DFT results

With r²SCAN+rVV10, we obtain for an unsupported (111) nanosheet comprising 5 cationic layers of orthorhombic Pca21-Hf0.5Zr0.5O2 (polar axis c, Hf and Zr in alternate planes, with 2 × (O replaced by 2 F) on each face per 45 Å² cell) (remark: not checked against measurements) a polar displacement at the film centre normalised to bulk, projected on the bulk polarisation direction of 78 %, a magnitude of the in-plane cation off-centering relative to the anions at the slab center of 0.227 Å and a polar displacement of cations relative to anions at the film center, toward the positive surface of 0.063 Å.
Calculations on an unsupported (001) nanosheet comprising 6 cationic layers of orthorhombic Pca21-ZrO2 (polar axis c, with 1 × (F⁻ added on the positive face and O replaced by F on the negative face) per 27 Å² cell) with r²SCAN+rVV10 (remark: not checked against measurements) yield a polar displacement at the film centre normalised to bulk, projected on the bulk polarisation direction of 110 %, a magnitude of the in-plane cation off-centering relative to the anions at the slab center of 0.009 Å and a polar displacement of cations relative to anions at the film center, toward the positive surface of 0.319 Å.
With r²SCAN+rVV10, we obtain for a free-standing (111) film of 5 cation layers cut from polar orthorhombic (Pca21) HfO2 (polar axis c, with 1 H2O taken up on each face per 45 Å² cell) (remark: not checked against measurements) a polar displacement at the film centre normalised to bulk, projected on the bulk polarisation direction of 73 %, a magnitude of the in-plane cation off-centering relative to the anions at the slab center of 0.211 Å and a polar displacement of cations relative to anions at the film center, toward the positive surface of 0.068 Å.